r2SCAN+D3(BJ)-ATM predicts that Ba2Cu2STeSe [Cm] (+2% biaxial strain in the (001) plane, other dimensions held) has a ΔE vs. the undeformed cell of 6.967 meV atom⁻¹ and a ⟨σ_∥⟩ (tension positive) of 2.064 GPa.
MACE-MPA-0+D3(BJ) (machine-learned potential) predicts that beta-GaS [P6₃/mmc, #194] (under uniaxial strain of -0.75% in the [0001] direction) has a ΔE vs. the undeformed cell of 0.119 meV atom⁻¹ and a σ (uniaxial, tension positive) of -0.247 GPa.
DFT-r2SCAN predicts that Cs₂RbAsF₆ [Fm3̄m, #225] (uniaxial strain ∥ [110]: +1.6%, transverse dimensions constant) has a ΔE vs. the undeformed cell of 0.833 meV atom⁻¹ and a σ (uniaxial, tension positive) of 0.768 GPa.
vdW-DF3-opt2 gives 2H-WS₂ (biaxial ε_∥ = -0.75%, (0001) plane) a ΔE vs. the undeformed cell of 2.158 meV atom⁻¹ and a ⟨σ_∥⟩ (tension positive) of -2.274 GPa.
r2SCAN+D4 predicts that ordered ZnSe₀.₂₅S₀.₅Te₀.₂₅ [Cm, #8] (under uniaxial strain of +2.4% in the [100] direction) has a ΔE vs. the undeformed cell of 3.263 meV atom⁻¹ and a σ (uniaxial, tension positive) of 1.970 GPa.
r2SCAN+D3(BJ) predicts that ordered TlOCl₀.₅I₀.₅ [Pmm2, #25] (biaxial ε_∥ = +1.2%, (001) plane) has a ΔE vs. the undeformed cell of 2.317 meV atom⁻¹ and a ⟨σ_∥⟩ (tension positive) of 1.307 GPa.
MACE-MPA-0 (machine-learned potential) gives ordered Mg₀.₅Hg₀.₂₅Zn₀.₂₅Te [Pmm2, #25] (biaxial ε_∥ = +0.8%, (100) plane) a ΔE vs. the undeformed cell of 0.899 meV atom⁻¹ and a ⟨σ_∥⟩ (tension positive) of 0.528 GPa.
rVV10 predicts that Ti₂Sn₃S₇Se₃ [P3m1, #156] (under uniaxial strain of -0.75% in the [112̄0] direction) (remark: doubtful: the cells may differ in a second way, such as a distortion that only some of them made, so their differences needn't come from the stated change) has a ΔE vs. the undeformed cell of 0.350 meV atom⁻¹.
SevenNet-l3i5 (machine-learned potential) predicts that ceria (CeO₂) (-4.5% (110) biaxial strain, out-of-plane dimension fixed) has a ΔE vs. the undeformed cell of 74.77 meV atom⁻¹ and a ⟨σ_∥⟩ (tension positive) of -21.77 GPa.
DFT-PBEsol gives CdCN2 [I-42d] (-0.75% biaxial strain in the (100) plane) a ΔE vs. the undeformed cell of 0.361 meV atom⁻¹ and a ⟨σ_∥⟩ (tension positive) of -0.461 GPa.
r2SCAN+SOC predicts that In2GaTe2Se [P-3m1] (+3% biaxial strain in the (11-20) plane) has a ΔE vs. the undeformed cell of 11.04 meV atom⁻¹ and a ⟨σ_∥⟩ (tension positive) of 2.225 GPa.
AM05 gives Mg₂CdHg₄S₇ [R3m, #160] (biaxial ε_∥ = +1%, (0001) plane) a ΔE vs. the undeformed cell of 1.457 meV atom⁻¹ and a ⟨σ_∥⟩ (tension positive) of 0.929 GPa.